BiRuO₃ (space group R3c) by AM05 => electronic DOS in a window of about ±0.2 eV centered on the Fermi energy 0.695 states/eV per atom
CuHfTiBi3 (space group Pmm2), on the lattice of CuHfTiSb3 by DFT (PBEsol) => electronic DOS in a window of about ±0.2 eV centered on the Fermi energy 0.664 states/eV per atom
Co₂RuCu (space group P6̄m2) by DFT-LDA => electronic DOS in a window of about ±0.2 eV centered on the Fermi energy 1.016 states/eV per atom, average Fermi velocity 3.173 10⁵ m/s, near-E_F spin polarization -20.74 %, maximum site-projected spin moment 1.152 μB
VCoSi₂ (space group P4/mmm) by DFT (PBE) => electronic DOS in a window of about ±0.2 eV centered on the Fermi energy 0.881 states/eV per atom, average Fermi velocity 1.917 10⁵ m/s
YRu2P2 (space group I4/mmm), +1% uniaxial strain along [001] by r2SCAN meta-GGA => electronic DOS in a window of about ±0.2 eV centered on the Fermi energy 0.344 states/eV per atom, ΔE vs. the undeformed cell 0.905 meV/atom, stress along the uniaxial loading direction (positive for tension) 1.889 GPa
Mo₃Al (space group Immm), [010]–[001] shear strain: +1.5% by rSCAN => electronic DOS in a window of about ±0.2 eV centered on the Fermi energy 0.719 states/eV per atom, average Fermi velocity 3.935 10⁵ m/s
PdPtSn₂ (space group Pmn2₁) by DFT (PBE) => electronic DOS in a window of about ±0.2 eV centered on the Fermi energy 0.248 states/eV per atom
AuCdPb₈ (space group C222), cell parameters taken from AuCdIn₈ by PW91 (remark: doubtful) => electronic DOS in a window of about ±0.2 eV centered on the Fermi energy 0.359 states/eV per atom
TaTiWMo (space group Pmmn) by TPSS => electronic DOS in a window of about ±0.2 eV centered on the Fermi energy 1.008 states/eV per atom
TaRu₂ (space group Fd3̄m), cell parameters taken from TaFe₂ by DFT (PBE) => electronic DOS in a window of about ±0.2 eV centered on the Fermi energy 0.917 states/eV per atom
SbSe3 (space group P4/mmm), +1.8% shear strain between [001] and [100] by DFT (PBEsol) => electronic DOS in a window of about ±0.2 eV centered on the Fermi energy 0.558 states/eV per atom, ΔE vs. the undeformed cell 0.217 meV/atom, shear stress τ 0.172 GPa
AgZn (space group Pm3̄m), cell parameters taken from CuZn by DFT-LDA => electronic DOS in a window of about ±0.2 eV centered on the Fermi energy 0.195 states/eV per atom, average Fermi velocity 15.46 10⁵ m/s, shear modulus (VRH average) 88.10 GPa, VRH-averaged elastic modulus E 245.5 GPa, elastic stiffness coefficient c11 414.5 GPa, elastic stiffness coefficient c12 367.5 GPa